[PBEsol] cubic titanium trialuminide, Au_Al, 1-in-24 replacement: energy of substitution = -1.06 eV
[PBEsol] InAlBP3 in P3m1, S_P (next to 1 B), 1-in-27 replacement: energy of substitution = -0.06 eV
[PBEsol] CaCo6As4 in P-6m2, Ni substituting for Co (11-fold site), 1 in 18: energy of substitution = -0.04 eV
[LDA] Mg9Si5 in P63/m, Ni_Si (site 2 of 3), 1-in-10 replacement: energy of substitution = 0.50 eV
[r²SCAN] VCo3 in Pm-3m, Zn substituting for V, 1 in 8: energy of substitution = 1.42 eV
[MACE-MPA-0 (machine-learned potential)] HfGe in Fm-3m, Si substituting for Ge, 1 in 16: energy of substitution = 0.06 eV
[PBEsol] Cu7GaSi2 in I4/mmm, Pb substituting for Ga, 1 in 5: energy of substitution = 0.98 eV
[optPBE-vdW] Ti2ZrMoSe8, S substituting for Se (next to 1 Mo and 2 Ti) in a sheet, 1 in 16 (remark: doubtful: it includes the strain energy of another functional's geometry): energy of substitution = -0.47 eV
[r²SCAN] Mn5Al8 in R3m, Ni_Al (next to 8 Al and 4 Mn), 1-in-16 replacement (remark: doubtful: the cell isn't fully relaxed): energy of substitution = -0.84 eV
[PET-MAD-S 1.6 (machine-learned potential)] Sc5Co2Te in Fmmm, Ta_Sc (4-fold site), 1-in-20 replacement: energy of substitution = 0.07 eV
[HSE06] indium monotelluride in Fm-3m, Ag_In, 1-in-16 replacement (remark: doubtful: it includes the strain energy of another functional's geometry): energy of substitution = 0.05 eV
[r²SCAN] La4Cu2O in I4/mmm, S_O, 1-in-5 replacement: energy of substitution = 2.69 eV
[r²SCAN] Ca2In5Ga in I4/mmm, Sn substituting for In (next to 4 Ca, 2 Ga and 6 In), 1 in 20: energy of substitution = 0.03 eV
[HSE06] CaPd3Si2 in Imm2, Ta_Ca (site 2 of 2), 1-in-6 replacement: energy of substitution = 3.56 eV
[LDA] ordered Ti5Ge1.5Si1.5 in P-62m, Ga_Si, 1-in-6 replacement (remark: doubtful: it includes the strain energy of another functional's geometry): energy of substitution = 0.87 eV
[r2SCAN+D4] Bi8Se3 in C2/m, Te_Se (6-fold site), 1-in-9 replacement: energy of substitution = 0.43 eV
[HSE06] Sr3Ga2P4 in C2/c, In_Ga, 1-in-8 replacement (remark: doubtful: it includes the strain energy of another functional's geometry): energy of substitution = 0.38 eV
[PBEsol] post-perovskite magnesium metagermanate in Cmcm, Ni_Ge, 1-in-6 replacement: energy of substitution = 3.05 eV
[HSE06] Ga6P2As3Sb in Pm, Pb substituting for Ga (next to 1 As and 3 P), 1 in 12 (remark: doubtful: it includes the strain energy of another functional's geometry): energy of substitution = 2.01 eV
[SevenNet-l3i5 (machine-learned potential)] titanium ditelluride in P63mc, As_Te (site 1 of 2), 1-in-16 replacement (remark: doubtful: it includes the strain energy of another functional's geometry): energy of substitution = 0.65 eV
[r²SCAN] NbIr in P4/mmm, Ta_Ir, 1-in-16 replacement (remark: doubtful): energy of substitution = 1.34 eV
[LDA] ordered In0.375Ga0.25Al0.375As in P222, Sn_In (site 2 of 3), 1-in-6 replacement (remark: doubtful: it includes the strain energy of another functional's geometry): energy of substitution = 0.97 eV
[PET-MAD-S 1.6 (machine-learned potential)] Ti4MoCo3 in P4/mmm, Sc substituting for Ti (next to 4 Co, 4 Mo and 6 Ti), 1 in 16: energy of substitution = 0.71 eV
[PBEsol] PuGe3 in P4/mmm, W_Pu, 1-in-8 replacement: energy of substitution = 4.78 eV